{"compound": "Pd2GaSb", "space_group": "P21/c", "method": "r²SCAN", "shear modulus of elasticity [GPa]": 37, "Young's modulus E [GPa]": 100}
{"compound": "Sr3(BO3)2", "space_group": "R-3c", "method": "r²SCAN", "shear modulus of elasticity [GPa]": 20.2, "Young's modulus E [GPa]": 55.9}
{"compound": "Zn3Tc11W9Si37", "space_group": "P4mm", "method": "r²SCAN", "shear modulus of elasticity [GPa]": 174, "Young's modulus E [GPa]": 416}
{"compound": "Al2Ni3Te", "space_group": "R-3m", "method": "r²SCAN", "shear modulus of elasticity [GPa]": 55, "Young's modulus E [GPa]": 145}
{"compound": "Ag4Pd5Y", "space_group": "Cmmm", "method": "r²SCAN", "shear modulus of elasticity [GPa]": 44, "Young's modulus E [GPa]": 120}
{"compound": "Sn2CuPtNa2", "space_group": "P21/m", "method": "r²SCAN", "shear modulus of elasticity [GPa]": 23, "Young's modulus E [GPa]": 62}
{"compound": "Ca5Ge2Po2", "space_group": "Cmce", "method": "r²SCAN", "shear modulus of elasticity [GPa]": 29, "Young's modulus E [GPa]": 70}
{"compound": "Zr2KO2N", "space_group": "P63/mmc", "method": "r²SCAN", "shear modulus of elasticity [GPa]": 81, "Young's modulus E [GPa]": 202}